Calculated properties

We ran DFT-r2SCAN on Hf9InAl2 (space group P4/mmm) and found that its volume-specific absorption cross-section σ_abs/V of a small sphere in H₂O (400–700 nm) is 14 μm²/μm³ and its volume-specific absorption cross-section σ_abs/V of a small sphere in H₂O (700–1350 nm) is 4.2 μm²/μm³.
We ran DFT-HSE06 on CoF2·2H2O (space group P-1) and found that its computed VBM–CBM gap is 5.09 eV.
We ran r2SCAN+U on Rb2LiVF6 (rubidium lithium vanadium fluoride) (space group Fm-3m, No. 225) and found that its shortest V–F bond length is 1.96 angstrom, its shortest Li–F bond length is 2.14 angstrom and its shortest Rb–F bond length is 2.90 angstrom.
When NaBi2PaS6 (sodium bismuth protactinium sulfide) (space group R3, No. 146) is calculated with r2SCAN+rVV10, the ΔE_hull is 41 meV per atom, the atomization energy per atom is 4.21 eV atom⁻¹, the volumetric mass density is 5.47 g/cc and the E_form (SOC) is -0.988 eV atom⁻¹.
When RbCoNbSe3 (rubidium cobalt niobium selenide) (space group P21/m, No. 11) is calculated with DFT-r2SCAN, the hole effective mass along the b axis is 0.95 m0 and the mh* along [101] is 14 m0.
When Nb6Ba3Si4O26 (space group P-62m, No. 189) is calculated with DFT-r2SCAN, the r2SCAN band gap without spin-orbit coupling is 2.92 eV.
We ran r2SCAN with spin–orbit coupling on the V-Cr-Co compound V6Cr5Co (space group Immm, No. 71) and found that its Co orbital magnetic moment (spin quantization axis along b) is 0.046 μB and its mL(Co) with spins along the c direction is 0.048 μB.
When the V-Pd-In compound VPd15In4 (space group P4/mmm, No. 123) is calculated with DFT-r2SCAN, the NN Pd–Pd separation is 2.71 angstrom, the shortest V–Pd bond length is 2.71 angstrom and the shortest Pd–In bond length is 2.80 angstrom.
We ran DFT-r2SCAN on the Hf-Pt-Al compound HfPt9Al2 (space group P4/mmm, No. 123) and found that its ρλ product along the least favorable axis is 18.6 ×10⁻¹⁶ Ω m².
We ran DFT-r2SCAN on the V-Au compound VAu4 (space group I4/m, No. 87) and found that its stiffness coefficient c16 is -2.5 GPa.
When RaFeTeO6 (space group P312) is calculated with r2SCAN+U, the average Ra Bader charge is 1.75 e, the average Fe Bader charge is 1.97 e, the average Te Bader charge is 3.40 e and the average O Bader charge is -1.19 e.
We ran DFT-r2SCAN on Sc3Ni20B6 (scandium nickel boride) (space group Fm-3m, No. 225) (remark: metallic, and in good metals electrons carry most of the heat) and found that its Pugh's ratio B/G is 2.40, its P-wave velocity VP is 6.69 km/s, its transverse elastic wave velocity vt is 3.47 km/s, its average sound velocity is 3.88 km/s, its Debye temperature (ΘD) is 534 K and its κL,min is 1.6 W/mK.